First-principles data

According to r²SCAN+rVV10, Sb3S4 in #12 has an average Sb-site bond length (6 nearest neighbors) of 2.857 Å.
At the GGA-PBEsol level, Sb2S3 in #11 shows an average Sb-site bond length (6 nearest neighbors) of 2.788 Å.
According to HSE06+D3, Sb4S2TeSeCl4 in #8 has an average Sb-site bond length (6 nearest neighbors) of 2.862 Å.